First-principles data

compound  symmetry  case  functional  remark  result
orthorhombic IrSbS  No. 31  (100)-oriented surface, 3.8 Å thick film  PET-OMAD-S (machine-learned potential)  -  surface energy 0.99 J/m²
tetragonal Zr₂TaC₂N  No. 139  -  PET-MAD-S 1.6 (machine-learned potential)  without LO-TO splitting  highest zone-center phonon frequency 561 cm⁻¹
trigonal PtNi₂  No. 164  neutral Ni vacancy defect (Vac_Ni), 27 atoms per supercell  GGA-PBE  -  mean outward shift of the defect site's first shell of neighbours -0.020 Å; largest shift of a host atom 0.049 Å
triclinic Pb₂SeTe  No. 2  (001)-oriented surface, 21.8 Å thick film  r²SCAN  -  mean distance to the nearest neighbour 3.050 Å; distance between the film's outermost nuclei 21.05 Å; shortest distance between two atoms 2.879 Å